PBEsol gives the (111) surface of Ti2AuBe2 (space group P4/mbm) a surface energy σ of 2.49 J/m². r2SCAN+rVV10 gives a B2 ScAl(210) slab (space group Pm-3m) a surface energy σ of 1.72 J/m².